DFT results

We ran PBEsol on the band of the O-H stretch of weakly hydrogen-bonded OH bonded to Hf and Si (one mode per cell) at the reacting site after the step B-O-H* + HfCl4 → B-O-HfCl3* + HCl (earlier: BCl3 binds at O-H and loses Cl as HCl, then H2O replaces the grafted group's Cl with OH, releasing HCl (twice)) on (101) surface of α-cristobalite SiO2 with 4.9 Q³ silanols/nm² (in-plane cell area of 1.6 nm²) (remark: such values missed their lab check in r2SCAN+rVV10; the product may have lower forms) and found that its harmonic wavenumber is 3392 cm-1.
When the gas-phase protolysis TiHBr3 + H2 → TiH2Br2 + HBr is calculated with ωB97X-D3(BJ), the Ti-Br distance (reacting bond in the first reactant) is 2.30 Å, the Ti-Br Mayer bond order (reacting bond in the first reactant) is 1.20, the Hirshfeld charge on the Ti in the first reactant is 0.34 e, the H-H distance (reacting bond in the second reactant) is 0.76 Å and the H-H Mayer bond order (reacting bond in the second reactant) is 1.00.